Computed values

rhombohedral In4GaSb5 (R3m), at 1.5 GPa by GGA-PBE (remark: doubtful) => electronic density of states near the Fermi level (within about 0.2 eV) 0.027 states/eV per atom
rhombohedral Ga4P3 (R-3m) by optB88-vdW (remark: doubtful) => electronic density of states near the Fermi level (within about 0.2 eV) 0.320 states/eV per atom
cubic NiSi2 (Fm-3m) by WC => electronic density of states near the Fermi level (within about 0.2 eV) 0.299 states/eV per atom, Fermi velocity averaged over the Fermi surface 6.684 10⁵ m/s
hexagonal WReSe4 (P-6m2), at 2 GPa by GGA-PBE => electronic density of states near the Fermi level (within about 0.2 eV) 0.510 states/eV per atom
monoclinic AuAgIn2Sn6 (C2) by r2SCAN meta-GGA => electronic density of states near the Fermi level (within about 0.2 eV) 0.372 states/eV per atom
B2NAs (R3m) by TPSS => electronic density of states near the Fermi level (within about 0.2 eV) 0.052 states/eV per atom
trigonal CoIr2 (P-3m1) by revPBE => electronic density of states near the Fermi level (within about 0.2 eV) 1.054 states/eV per atom, Fermi velocity averaged over the Fermi surface 4.660 10⁵ m/s, spin polarisation near the Fermi level -16.32 %, max. atomic spin moment ms 1.503 μB
Pt3NiAl4 (R3) by GGA-PBE => electronic density of states near the Fermi level (within about 0.2 eV) 0.208 states/eV per atom